Computed values

- SnPO$_{3}$F (No. 14): r2SCAN+rVV10 highest Γ-point phonon frequency without LO–TO splitting 1187 cm^-1, wavenumber of the most intense Raman band in the 120–400 cm⁻¹ region 247 cm^-1, Raman scattering efficiency of the strongest peak in the 120–400 cm⁻¹ range 109.6 10⁻⁹ per cm and steradian, differential Raman cross-section per unit volume summed over all non-LO lines between 120 and 400 cm⁻¹ 187.9 10⁻⁹ per cm and steradian, area of the dominant Raman band in the 120–400 cm⁻¹ window normalised to the whole-spectrum area 27 %
- jadeite (NaAlSi$_{2}$O$_{6}$): r2SCAN highest Γ-point phonon frequency without LO–TO splitting 1085 cm^-1, wavenumber of the most intense Raman band in the 700–1400 cm⁻¹ region 1041 cm^-1, Raman scattering efficiency of the strongest peak in the 700–1400 cm⁻¹ range 8.6 10⁻⁹ per cm and steradian, differential Raman cross-section per unit volume summed over all non-LO lines between 700 and 1400 cm⁻¹ 15.6 10⁻⁹ per cm and steradian, area of the dominant Raman band in the 700–1400 cm⁻¹ window normalised to the whole-spectrum area 13 %
- Sr2PdC3 (P3m1): r2SCAN highest Γ-point phonon frequency without LO–TO splitting 1417 cm^-1, lowest optical phonon frequency 31 cm^-1, root mean square phonon frequency ω$_{rms}$ 683 cm^-1
- Ti2CN (R-3m): r2SCAN highest Γ-point phonon frequency without LO–TO splitting 711 cm^-1